| Crystal | Space group | Functional | E_m(V_Ag) for 3D percolation (HSE06) [eV] |
|---|---|---|---|
| NaAg₃HfS₄ | P4̄3m, #215 | HSE06 (on a learned potential's structures, which DFT didn't relax again where its forces were small, with any size correction from that potential's own relaxations, and in HSE06's lattice) | 0.65 |